DFT results

We ran r²SCAN on Mg<sub>2</sub>Sn<sub>3</sub>PbAs<sub>4</sub> (Pm) and found that its density of states within about 0.4 eV of the Fermi energy is 0.234 states/eV per atom, its G<sub>VRH</sub> is 25.34 GPa, its polycrystalline Young's modulus (Hill) is 63.85 GPa, its highest zone-center phonon frequency of the computed cell is 204.3 cm-1, its energy relative to the composition-weighted average of MgSn<sub>2</sub>As<sub>2</sub> and MgPb<sub>2</sub>As<sub>2</sub> in their R-3m forms is 4.671 meV/atom and its ν<sub>H</sub> is 0.260. We ran r2SCAN+rVV10 on Co3PdMn4 (Im-3m) and found that its density of states within about 0.2 eV of the Fermi energy is 0.703 states/eV per atom, its spin polarization near E<sub>F</sub> is 73.48 % and its maximum local spin moment is 3.406 μB. When ordered SrGaAlTe<sub>0.5</sub>S<sub>3.5</sub> (Cm) (+2.4% uniaxial strain along [100]) is calculated with r2SCAN0, the calculated E<sub>g</sub> is 4.69 eV. We ran r2SCAN+D3(BJ) on Bi<sub>3</sub>S<sub>3</sub>O<sub>2</sub> (I4/mmm) (+1.6% biaxial strain in the (001) plane) and found that its lowest optical phonon frequency at Γ (imaginary shown as negative) is -36.00 cm-1.